1. Hf2(BO4)(AsO4) (I-4): HSE06 calculated least direct gap 5.22 eV, calculated band gap with spin-orbit coupling 5.13 eV
2. Sc$_9$GaN$_9$ (P4/mmm): r2SCAN density 4.49 g/cm³, energy above competing phases 73 meV/atom, cohesive energy 6.32 eV/atom, states at Fermi level 0.11 per eV per atom
3. Sc$_5$Ta$_2$N$_8$ (Immm), (110) surface plane: r2SCAN surface energy 1.28 J/m2
4. KNaSr2Ru6As6 (P4mm): r2SCAN+rVV10 volume 20.2 Å³/atom